Computed values

Cs2ThBr5I (I4mm) (+1.6% uniaxial strain along [100], other dimensions held) was studied in HSE06, where its mean distance to the nearest neighbour equals 3.142 Å, its shortest distance from Cs to its first shell of neighbours equals 4.105 Å and its longest distance from Cs to its first shell of neighbours equals 4.196 Å.
Within HSE06, cesium molybdenum fluoride (Cs$_{2}$MoF$_{5}$) (P4/mmm, tetragonal) (+1.5% biaxial strain in the (001) plane, other dimensions held) (remark: not the ground state) is found to have a mean distance to the nearest neighbour of 2.339 Å, a shortest distance from F to its first shell of neighbours of 2.037 Å and a longest distance from F to its first shell of neighbours of 2.083 Å.
bismuth selenide (P2$_{1}$/m, monoclinic) (-4.5% biaxial strain in the (100) plane, other dimensions held) was studied in r2SCAN, where its mean distance to the nearest neighbour equals 2.828 Å, its shortest distance from Bi to its first shell of neighbours equals 2.797 Å and its longest distance from Bi to its first shell of neighbours equals 3.028 Å.
Within PBEsol, Ga$_{2}$NP (R3m, rhombohedral) (+2% uniaxial strain along [1-100], other dimensions held) is found to have a mean distance to the nearest neighbour of 2.071 Å, a shortest distance from P to its first shell of neighbours of 2.264 Å and a longest distance from P to its first shell of neighbours of 2.354 Å.
ordered Hf$_{0.5}$Zr$_{0.5}$RuSb (P-4m2, tetragonal) (+2.4% uniaxial strain along [110], other dimensions held) was studied in r2SCAN, where its mean distance to the nearest neighbour equals 2.747 Å, its shortest distance from Hf to its first shell of neighbours equals 2.741 Å and its longest distance from Hf to its first shell of neighbours equals 2.741 Å.
MgGaScSe2Te2 (#5) (lattice fixed to that of MgGaAlSe2Te2) was studied in r2SCAN, where its mean distance to the nearest neighbour equals 2.523 Å and its mean distance from the Sc site to its 4 nearest neighbours equals 2.661 Å.
BaMnSO (P2$_{1}$/m, monoclinic) (+2% biaxial strain in the (010) plane, other dimensions held) was studied in HSE06, where its mean distance to the nearest neighbour equals 2.352 Å, its shortest distance from Mn to its first shell of neighbours equals 1.989 Å and its longest distance from Mn to its first shell of neighbours equals 1.989 Å.
Cu2MnI4 (I-42m) (on the lattice of Cu2CoI4) was studied in PBEsol, where its mean distance to the nearest neighbour equals 2.570 Å and its mean distance from the Mn site to its 4 nearest neighbours equals 2.641 Å.
CaAl2GaSi (I4mm) (on the lattice of BaAl2GaSi) was studied in PBEsol, where its mean distance to the nearest neighbour equals 2.744 Å and its mean distance from the Ca site to its 16 nearest neighbours equals 3.440 Å.
Within r2SCAN, α-PbO2-type tin dioxide (+5.4% shear strain between [010] and [100]) is found to have a mean distance to the nearest neighbour of 2.027 Å, a shortest distance from Sn to its first shell of neighbours of 2.015 Å and a longest distance from Sn to its first shell of neighbours of 2.156 Å.
Hf$_{4}$In$_{2}$CO (P-3m1, trigonal) (on the lattice of Ti4In2CO) was studied in r2SCAN, where its mean distance to the nearest neighbour equals 2.355 Å and its mean distance from the Hf site to its 3 nearest neighbours equals 2.181 Å.
ordered Mg$_{0.75}$Cd$_{0.25}$O (P-6m2, hexagonal) (on the lattice of Mg3ZnO4) was studied in HSE06, where its mean distance to the nearest neighbour equals 1.997 Å and its mean distance from the Cd site to its 5 nearest neighbours equals 2.108 Å.